First-principles data

## Al$_2$Ag$_2$La (space group I4/mmm), (110) in-plane biaxial strain of -0.75%
hybrid DFT (HSE06) results
volume: 21 Å^3/atom

## LaY2In (space group P4/mmm)
HSE12s results
remark: without LO-TO splitting
maximum zone-center phonon frequency (no LO-TO splitting): 139 1/cm

## IrCoNb$_{10}$ (space group C2/m)
DFT (r2SCAN) results
remark: doubtful: the cell and its end members may not have kept one structure
mixing enthalpy with respect to Cmmm Nb$_5$Ir and Cmmm Nb$_5$Co: -1.461 meV atom⁻¹

## SnFe$_6$Ge (space group P4/mmm)
DFT (r2SCAN) results
mean density of states in a window of roughly ±0.2 eV centred on E$_F$: 0.397 states/eV per atom
spin polarization near the Fermi level: -8.07 %
largest single-site spin moment (m$_{max}$): 2.789 μB

## CaMg2H6 (space group P4/mmm), +2.4% biaxial strain in the (110) plane
DFT (PBEsol) results
strain energy: 4.273 meV atom⁻¹
average in-plane stress (tensile positive): 2.378 GPa

## BiRuSe (space group P2$_1$/c)
optB88-vdW results
theoretical lowest direct bandgap: 0.578 eV

## Y6C2NO3 (space group C2/m), at 4 GPa
DFT (r2SCAN) results
longest O bond length in the first coordination shell: 2.469 Å
volumetric strain: -2.527 %

## Sn$_4$Au$_2$Pd (space group R$\bar{3}$m)
DFT (r2SCAN) results
remark: without LO-TO splitting
maximum zone-center phonon frequency (no LO-TO splitting): 171 1/cm